Computed values

O vacancy with added 2 H near the interface of amorphous Al2O3 on β-Ga2O3(-201), 1.1 Å into the β-Ga2O3 from interface 1 | HSE06 (remark: one site in one model; not checked against measurements) | binding energy (positive if bound) relative to 2 separate atoms of interstitial H 4.3 Å into the β-Ga2O3 (Fermi level at the CBM of β-Ga2O3) 0.01 eV